Computed values

Task: estimate the GFN1-xTB (tight binding) result for a neutral selenium-on-niobium antisite defect (Se_{Nb}) in a sheet of NbSe₂ (calculated in a cell of 36 atoms).
Answer: near-Fermi-level density of states (DOS, window half-width ≈ 0.4 eV) 0.956 states/eV per atom